Q: What does r2SCAN+rVV10 give for the added Mo atom (originally bonded to 4 Mo) carrying 2 hfac on Mo(110) with a single adatom (lateral cell area of 1.75 nm²) (remark: a state may be metastable)?
A: The number of the Mo atom's remaining bonds to the surface is 4.